Computed values

transition-state theory on optB88-vdW//r²SCAN+rVV10 predicts that the reaction C4H9S* → C4H8 + S* + H* at a full inhibitor layer of butanethiol (bound by BuSH + NH2* → C4H9S* + NH3; 3.8 per nm²) on aminated monoclinic HfO2(001), with 3.8 bridging NH2 and 3.8 bridging OH per nm² (1.06 nm² cell) (remark: r2SCAN+rVV10 missed its lab check on layers' densities and losses; a higher saddle may lie on the way; other bonds change too; the slab has a lower form; with estimated vibrations) has a log10(net TOF / s⁻¹) at 150 °C, without competing reactions of -19.3, a log10(net TOF / s⁻¹) at 250 °C, without competing reactions of -13.0, a log10(net TOF / s⁻¹) at 350 °C, without competing reactions of -8.7 and a log10(net TOF / s⁻¹) at 450 °C, without competing reactions of -5.6.